Simulation summary

| compound | theory | remark | ΔE$_{form}$ against gas-phase CH$_{4}$, H$_{2}$O, SiH$_{4}$, HCl and H$_{2}$ [eV] |
|---|---|---|---|
| SiClOCH(CH$_{3}$)$_{2}$(ads) on Ti$_{5}$Si$_{3}$(0001) with Si/Ti termination | RPBE//rev-vdW-DF2 | the same calculation in rev-vdW-DF2 missed its lab check; the program warned about an electronic state | 0.18 |